Simulation summary

At the DFT-r2SCAN level, fluorine replacing tellurium (F_Te) in CdTe (cadmium telluride) (charge -1, C2v symmetry, atom: the defect's F, with 2 Cd as neighbours) shows an angle between two F–Cd bonds at the central fluorine atom of 153 °.